| Formula | System | Method | Remark | Result |
|---|---|---|---|---|
| amorphous La2Si2O7 | Na_{i}, mean across sites | HSE06 | this method missed its lab check; a learned potential made the glass; only 1 of 6 sites gave a value | vertical level position in the gap measured from EV, charge change 0 to +1 4.23 eV; EC − Et, vertical transition 0 → +1 1.66 eV |
| amorphous Ga2O3 | Fe on Ga's site, mean over sites | HSE06 | this method missed its lab check; a learned potential made the glass; only 1 of 6 sites gave a value | vertical level position in the gap measured from EV, charge change -2 to -1 2.42 eV; EC − Et, vertical transition -2 → -1 1.45 eV |